First-principles data

Q: What does r2SCAN on HSE06 geometries give for Pt on Si's site next to interstitial F in diamond cubic Si [Fd-3m] (charge 0, spin 1/2, about Cs symmetry, nucleus: Si with 3 Si at 2.34 to 2.36 Å and 1 Pt at 2.35 Å, 2.35 Å from the atom with the most spin, mean of 2 alike) (remark: sensitive to the k-mesh)?
A: The Voronoi spin population of the atom is 0.151 electrons.

Task: estimate the rev-vdW-DF2 result for the reaction Ru(cymene)* + O* → Ru* + cyclo[C(CH(CH3)2)CHCHC(CH3)(O)CHCH]* on Ru(10-11) (cymene: p-cymene) (remark: the saddle is only one stage's, and another may be higher; DFT didn't follow the whole path).
Answer: r(Ru···C) of the scissile bond in the transition structure 4.29 Å, d(C–O) at the transition state for the incipient bond 1.43 Å, absolute value of the transition-state imaginary frequency, frozen slab 50 cm⁻¹, net Bader charge of the adsorbate at the transition state -0.92 e and E_ZPE(TS) − E_ZPE(IS) -0.06 eV

Q: What does r2SCAN-D4//ωB97X-D3(BJ) give for the gas-phase dissociative electron attachment e⁻ + MgH(NEtMe) → Mg(NEtMe)⁻ + H (remark: not checked against measurements)?
A: The minimum energy thermochemically required for the reaction at 0 K is 1.85 eV.

Task: estimate the PBE0-D3(BJ)//ωB97X-D3(BJ) result for the gas-phase dissociative electron attachment e⁻ + StBu → (CH3)2CS⁻ + CH3 (parent molecule: tert-butanethiyl radical) (remark: not checked against measurements).
Answer: minimum energy thermochemically required for the reaction at 0 K 1.04 eV

Task: estimate the optB88-vdW//rev-vdW-DF2 result for splitting of chemisorbed Al(CH₃)₃F into adsorbed Al(CH₃)₃ and a fluorine adatom on Al-terminated RuAl(100) (remark: this method puts whole depositions too far uphill).
Answer: reaction energy at infinite separation of the adsorbed species 0.16 eV

Q: What does transition-state theory on optB88-vdW//r2SCAN+rVV10 (no better than guessing on published processes) give for the initial uptake of methylsilane with no inhibitor on clean p(2×2)-reconstructed Si(100) surface with asymmetric dimers compared with amorphous SiO₂ bearing 4.1 OH groups per nm² (p_precursor = 10 Pa) (remark: r2SCAN+rVV10 missed its lab check on sticking probabilities; first steps on ideal surfaces, not a film's selectivity; one patch of a glass that a learned potential made; the limits are for a further step that takes 1 s or no time; the slab has a lower form; this approach missed its lab check on selectivity; uptake on bare Si may be too low)?
A: The lower bound of the common logarithm of the bare Si to SiO₂ uptake-rate ratio at T = 600 °C is 5.3 and the upper bound on log10 of the ratio of the uptake rate on bare Si to that on SiO₂ at 600 °C is 6.5.

Task: estimate the ωB97X-D3(BJ) result for the gas-phase reaction HfCpCl3 + B(OH)(OSiH3)2 → Hf(OB(OSiH3)2)Cl3 + CpH (second reactant: a molecular model of boron's hydroxyl; surface modeled: silica) (remark: another of the model's groups binds in the highest saddle, which may lie too low).
Answer: singlet TS entropy relative to isolated reactants (T = 298 K, p = 1 bar) -209.7 J/(mol K) and ZPE correction to the singlet barrier height measured from the isolated reactants -14.5 kJ mol⁻¹

Q: What does ωB97M-V//ωB97X-D3(BJ) give for gaseous Ir(CO)(NH3) (name: ammine(carbonyl)iridium) (remark: not checked against measurements)?
A: The vertical IE is 7.45 eV and the adiabatic ionization energy (AIE) is 7.36 eV.

Q: What does DFT-r2SCAN give for a freestanding 1.07-nm-thick (111)-oriented thin film of nickel monoaluminide (NiAl) [Pm3̄m] (13-atomic-layer slab, Al termination on both surfaces, ordered Cl overlayer adsorbed on the upper one at a coverage of 7.1 atoms/nm², 300 K, current ∥ [101̄]) (remark: not checked against measurements)?
A: The ballistic Landauer conductance per unit width at μ − E_F = -0.2 eV is 10.4 G₀/nm, the ballistic Landauer conductance per unit width at μ − E_F = -0.1 eV is 8.78 G₀/nm, the ballistic Landauer conductance per unit width at μ − E_F = +0.1 eV is 10.2 G₀/nm and the ballistic Landauer conductance per unit width at μ − E_F = +0.2 eV is 9.61 G₀/nm.

Q: What does PBE0-D3(BJ)/SMD//B3LYP-D4 give for the aqueous cleavage of the Si-F bond of SiF3-F by HO2⁻ (keeping its O-O bond) (extra explicit waters: 3, etchant: 1 M, mechanism: associative) (remark: this method missed its lab check)?
A: The Gibbs energy of activation at 25 °C taken as the largest increase from the reactants or any preceding minimum on or off the reaction path is 67.8 kJ mol⁻¹ and the log10 of the Eyring rate constant per bond (s⁻¹) at 25 °C and 1 M etchant is 0.9.

Q: What does RPBE-D3(0) on r2SCAN+rVV10 geometries give for one O atom on free-standing monolayer 1H-MoS2 with O in place of one S of the upper face (remark: r2SCAN+rVV10 missed the one such barrier measured; bonds of the sheet break open; the atom probably desorbs more easily than it passes; changing places with one of the sheet's atoms may be far easier; partly strain, at r2SCAN+rVV10's lattice constant)?
A: The barrier to pass through the sheet from where it lands (from above) is 3.73 eV and the barrier to pass through the sheet from where it lands (from below) is 3.76 eV.

Q: What does r2SCAN+rVV10 give for the reaction AsH3(g) → AsH2* + H* (dissociative adsorption; AsH2 goes to the Si atom and H to the Ge atom) at neighbouring atoms of two dimers in one row (bare Si and bare Ge) on clean Si(001)-2×1 (2.36 nm² cell)?
A: The zero-point correction to E_a from the adsorbed state is -0.10 eV, the ZPE correction to the apparent activation barrier, measured from the separated reactants is -0.02 eV and the ZPE correction to the adsorption energy of the unreacted adsorbed state is 0.08 eV.

Q: What does HSE06 ΔSCF on r2SCAN geometries give for the (O_C–O_C) defect complex in carbon (C) [Fd3̄m] (charge +2, atom: O with 3 C at 1.53 Å, part of the defect) (remark: such values missed their lab check)?
A: The O 1s core-level binding energy shift relative to interstitial O in charge state 0 is 4.16 eV.

Task: estimate the ωB97M-V/SMD//B3LYP-D4 result for Si–N bond scission by aqueous HF/CH3COOH in the SiN_x model cluster Si(NH₂)₂F-NHSiH₃ (3 more waters included explicitly, 1 mol dm⁻³ etchant with its components already associated, proceeds associatively) (remark: this method missed its lab check).
Answer: electronic energy of the post-reactive complex measured from the reactants at infinite separation -175.4 kJ mol⁻¹

Q: What does r2SCAN+rVV10 give for the reaction O-H* + Mo(C6H6)2 → O-Mo(C6H6)(C6H6·H)* at a full inhibitor layer of acetic acid (bound by AcOH + OH* → C2H3O2* + H2O; 3.4 per nm²), less one molecule per cell, on amorphous SiO₂ surface with an OH density of 4.1 nm⁻² (1.45 nm² surface unit cell) (remark: an unconfirmed saddle; one patch of a glass that a learned potential made; the slab has a lower form)?
A: The Bader charge of the reacting O atom at the transition state is -1.47 e, the Bader charge of the reacting H atom at the transition state is 0.46 e, the Bader charge of the reacting Mo atom at the transition state is 1.23 e and the Bader charge of the reacting C atom at the transition state is -0.17 e.

Q: What does ωB97M-V//ωB97X-D3(BJ) give for gaseous CF3SO2 (remark: not checked against measurements)?
A: The adiabatic ionization potential (cation consists of loosely bound fragments) is 9.37 eV.